{"compound": "Nb4Mo3WB4", "space_group": "Cm, No. 8", "method": "TM", "remark": "doubtful: it includes the strain energy of another functional's geometry", "ΔH_mix relative to NbMoB (Cmcm) and NbWB (Cmcm) [meV atom⁻¹]": -0.542}